formula  symmetry  system  functional  remark  isotropic principal value of the elastic dipole (positive if it expands the crystal) [eV]
cubic Co  Fm-3m  Y_Co center  RPBE  this method missed its lab check  17.5